Calculated properties

SCAN run on In2Ga2SeTe3 in #25, pressurized to 4.5 GPa finished: density of electronic states g(E) within roughly 0.2 eV on either side of the Fermi level = 0.365 states/eV per atom